Calculated properties

formula	symmetry	case	method	result
Cd4Zn3S6Se	R3m	+0.5% biaxial strain in the (0001) plane	HSE06	theoretical smallest valence-to-conduction band gap at the same k-point 1.731 eV; strain energy per atom 0.399 meV atom⁻¹; mean biaxial stress (tension positive) 0.541 GPa
InPS<sub>3</sub>Se	P1	+1.5% uniaxial strain along [001]	revTPSS	theoretical smallest valence-to-conduction band gap at the same k-point 2.451 eV
MgCdPbZnSe4	I-4	+2% uniaxial strain along [110], other dimensions held	HSE06	theoretical smallest valence-to-conduction band gap at the same k-point 2.815 eV
AgCuCdGeSe<sub>4</sub>	I-4	-	HSE06	theoretical smallest valence-to-conduction band gap at the same k-point 0.777 eV
CsCl<sub>2</sub>	I4/mmm	-1% uniaxial strain along [100]	optB88-vdW	theoretical smallest valence-to-conduction band gap at the same k-point 1.990 eV
Al<sub>2</sub>BP<sub>2</sub>As	P3m1	-1% biaxial strain in the (10-10) plane	PBEsol+D3(BJ)	theoretical smallest valence-to-conduction band gap at the same k-point 1.237 eV
Al2PAs	P-4m2	+2.4% uniaxial strain along [001], other dimensions held	HSE06	theoretical smallest valence-to-conduction band gap at the same k-point 2.226 eV
ZrMo<sub>2</sub>O<sub>8</sub>	C2/m	+2.25% shear strain between [100] and [010]	DD-r2SCANH	theoretical smallest valence-to-conduction band gap at the same k-point 5.492 eV